With HSE06@PBE, we obtain for a nanosheet of PbS (lead sulfide) an electron affinity (EA) of 2.50 eV.

With rev-vdW-DF2, we obtain for a nanosheet of MgAl<sub>2</sub>S<sub>4</sub> (magnesium aluminum sulfide) an electron affinity (EA) of 3.26 eV.

With PBEsol, we obtain for a nanosheet of GeSb<sub>2</sub>STe<sub>3</sub> (uniaxial ε = -0.8% along the shortest lattice translation) (remark: doubtful) an electron affinity (EA) of 4.20 eV.

Calculations on a sheet of H2CdO2 (+1% biaxial strain in its plane) with HSE06@PBE yield an electron affinity (EA) of 1.87 eV.